Simulation summary

[r²SCAN] Zr4Rh7Ga6 in Im-3m: shear modulus = 73.5 GPa, elastic modulus = 193 GPa, Poisson ratio (ν) = 0.31, volumetric mass density = 9.19 g/cc, bulk modulus of elasticity = 174 GPa, universal anisotropic index = 0.19
[r²SCAN] La2MgSi2 in P4/mbm: shear modulus = 45.4 GPa, elastic modulus = 111 GPa, Poisson ratio (ν) = 0.22, volumetric mass density = 4.66 g/cc, bulk modulus of elasticity = 64.4 GPa, universal anisotropic index = 1.0
[r²SCAN] TiRh5Zn2 in I4/mmm: shear modulus = 102 GPa, elastic modulus = 265 GPa, Poisson ratio (ν) = 0.30, volumetric mass density = 10.5 g/cc, bulk modulus of elasticity = 219 GPa, universal anisotropic index = 0.86
[r²SCAN] monoclinic ScOF in P21/c: shear modulus = 69.1 GPa, elastic modulus = 181 GPa, Poisson ratio (ν) = 0.31, volumetric mass density = 3.87 g/cc, bulk modulus of elasticity = 154 GPa, universal anisotropic index = 0.88
[r²SCAN+U] MnFe3Cr2(PO4)6 in P1: shear modulus = 42.5 GPa, elastic modulus = 117 GPa, Poisson ratio (ν) = 0.38, volumetric mass density = 3.53 g/cc, bulk modulus of elasticity = 154 GPa, universal anisotropic index = 2.3
[r²SCAN] Ni4B3 in Pnma: shear modulus = 118 GPa, elastic modulus = 310 GPa, Poisson ratio (ν) = 0.31, volumetric mass density = 7.72 g/cc, bulk modulus of elasticity = 277 GPa, universal anisotropic index = 0.23; vs lab value: density = 7.55 g/cm³ (o-Ni4B3, orthorhombic)
[r²SCAN] NbMo2 in I4/mmm: shear modulus = 102 GPa, elastic modulus = 268 GPa, Poisson ratio (ν) = 0.31, volumetric mass density = 9.63 g/cc, bulk modulus of elasticity = 240 GPa, universal anisotropic index = 0.36
[r²SCAN] MgSc4Se5 in I4/m: shear modulus = 41.1 GPa, elastic modulus = 106 GPa, Poisson ratio (ν) = 0.29, volumetric mass density = 4.88 g/cc, bulk modulus of elasticity = 82.7 GPa, universal anisotropic index = 0.78